At the PET-OMat-S (machine-learned potential) level, Nb₄Co₃ in P6/mmm, no. 191 shows an elastic constant C44 of 58.51 GPa, a Hill-averaged Poisson ratio of 0.300, a polycrystalline longitudinal sound velocity of 5.862 km s⁻¹, a polycrystalline transverse sound velocity of 3.132 km s⁻¹ and an elastic-constant Debye temperature TD of 424.5 K.
At the GW (G0W0 from HSE06) level, ZrPt₂Se₆ in C2/m, no. 12 (biaxial ε∥ = +2.4%, (001) plane) shows a calculated VBM–CBM gap of 1.33 eV.